We ran r²SCAN+rVV10 on Zr4BaS8 (space group R-3m) and found that its ε′(633 nm) is 5.9 and its imaginary dielectric function ε2(633 nm) is 0.21.

We ran r²SCAN on GaPtSc4O (space group Cmcm) and found that its ε′(633 nm) is 2.2 and its imaginary dielectric function ε2(633 nm) is 18.

When Ti2HfSe6 (space group P-31m) is calculated with r²SCAN+rVV10, the ε′(633 nm) is -1.0 and the imaginary dielectric function ε2(633 nm) is 16.

When Al5Pd4Ni (space group P4/mmm) is calculated with r²SCAN, the ε′(633 nm) is -5.6 and the imaginary dielectric function ε2(633 nm) is 3.4.

When SrCaY2Se4 (space group P2/m) is calculated with r²SCAN+rVV10, the ε′(633 nm) is -0.08 and the imaginary dielectric function ε2(633 nm) is 1.4.

We ran r²SCAN on NiFeTi2 (space group Fm-3m) and found that its ε′(633 nm) is 4.0 and its imaginary dielectric function ε2(633 nm) is 22.

When Mg6LaGe2 (space group P4/mmm) is calculated with r²SCAN, the ε′(633 nm) is -11 and the imaginary dielectric function ε2(633 nm) is 29.

We ran r²SCAN on HfScN2 (space group R-3m) and found that its ε′(633 nm) is -5.6 and its imaginary dielectric function ε2(633 nm) is 0.80.

We ran r²SCAN on Sn2Ru2CaB (space group P4/mmm) and found that its ε′(633 nm) is 5.8 and its imaginary dielectric function ε2(633 nm) is 14.

We ran r²SCAN on Ta6S (space group P-1) and found that its ε′(633 nm) is 4.9 and its imaginary dielectric function ε2(633 nm) is 29.

We ran r²SCAN on Ga2Ag3Sr2 (space group Cmcm) and found that its ε′(633 nm) is -4.4 and its imaginary dielectric function ε2(633 nm) is 14.

When Ag4MgSb2 (space group R-3m) is calculated with r²SCAN, the ε′(633 nm) is 13 and the imaginary dielectric function ε2(633 nm) is 28.

When CaPd4As3 (space group P4/mmm) is calculated with r²SCAN, the ε′(633 nm) is 0.23 and the imaginary dielectric function ε2(633 nm) is 11.

We ran r²SCAN on IrCa2N2 (space group I4/mmm) and found that its ε′(633 nm) is 10 and its imaginary dielectric function ε2(633 nm) is 11.

We ran r²SCAN on CuNi3Ca4 (space group Pmm2) and found that its ε′(633 nm) is -1.9 and its imaginary dielectric function ε2(633 nm) is 14.

We ran r²SCAN on SrMg2Au2Zn2 (space group R-3m) and found that its ε′(633 nm) is -12 and its imaginary dielectric function ε2(633 nm) is 7.3.